Simulation summary

According to GGA-PBEsol, the (001) surface of ε-FeSi [P213] (6.6 Å film) (remark: doubtful) has a γ_surf of 2.58 J m⁻². At the r²SCAN level, the (100) facet of tetragonal ordered PbS0.2Se0.8 [I4/m, tetragonal] (9.6 Å film) shows a γ_surf of 0.31 J m⁻².